| formula | case | functional | remark | energy of the transition state less that on the clean surface, both relative to the gas [eV] |
|---|---|---|---|---|
| the reaction Ru(EtCp)(dmpd)* → Ru(CH3C(CH)CHC(CH2)CH3)(EtCp)* + H* on Ru(0001) precovered with 5.0 H per nm² | 1.59 nm² cell, dmpd: 2,4-dimethylpentadienyl | RPBE//rev-vdW-DF2 | the search may have missed a lower arrangement of the layer | 0.16 |
| reaction O2* → 2 O* on Ir(111) precovered with 1.2 (MeCp) per nm² | periodic surface cell of 1.61 square nanometres | r2SCAN+rVV10//rev-vdW-DF2 | the same calculation in rev-vdW-DF2 missed its lab check on clean surfaces' barriers; the clean surface's cell may differ in width | -0.20 |
| the reaction Rh(acac)3* → Rh(acac)2* + acac* on Rh(111) precovered with 5.1 O per nm² | 1.57 nm² cell, acac: acetylacetonate | r2SCAN+rVV10//rev-vdW-DF2 | the same calculation in rev-vdW-DF2 missed its lab check on clean surfaces' barriers; the energy of spin polarization is rev-vdW-DF2's; DFT didn't follow the whole path; the slab's lower magnetic state isn't used; the clean surface's value is doubtful | 1.22 |
| splitting of surface-bound N2H4 into surface-bound NH2NH and H on the molybdenum (110) surface already carrying 1.7 cyclopentadienyl ligands per square nanometer | periodic surface cell of 1.75 square nanometres | r2SCAN+rVV10//rev-vdW-DF2 | the same calculation in rev-vdW-DF2 missed its lab check on clean surfaces' barriers; the clean surface's cell may differ in width | 0.20 |